First-principles data

Task: estimate the hybrid DFT (HSE06) result for the v_N–O_N pair in wurtzite GaN [#186] (charge +1, spin 1/2, about Cs symmetry, nucleus: Ga with 2 N at 1.96 Å and 1 O at 2.10 Å, with the most spin) (remark: the isotropic part lacks core polarization).
Answer: isotropic hyperfine parameter a(⁶⁹Ga) 1791 MHz and ⁶⁹Ga anisotropic hyperfine parameter b (A∥ = a + 2b) 41.5 MHz